Computed values

* pyrite-type OsS₂ (Pa3̄): r2SCAN cohesive energy with spin-orbit coupling 5.03 eV/atom [measured: cohesive energy = 5.19 eV per atom]
* Hf(CN₂)₂ (Pbcn): r2SCAN cohesive energy with spin-orbit coupling 6.40 eV/atom
* OsPS (P21/c): r2SCAN cohesive energy with spin-orbit coupling 5.25 eV/atom
* Na₂Hf(OH)₆ (R3̄): r²SCAN+rVV10 cohesive energy with spin-orbit coupling 4.45 eV/atom
* Li4OsH6 (R-3c): r2SCAN cohesive energy with spin-orbit coupling 3.03 eV/atom
* La₆WO₁₂ (R3̄): r2SCAN cohesive energy with spin-orbit coupling 6.91 eV/atom
* delafossite CuTaN2 (R-3m): r2SCAN cohesive energy with spin-orbit coupling 5.94 eV/atom
* WO3 (P63/mcm): r2SCAN cohesive energy with spin-orbit coupling 6.31 eV/atom [measured: WO3 (P21/c): cohesive energy = 2439.8 kJ/mol, or 6.3217 eV per atom (atomisation enthalpy at 298 K)]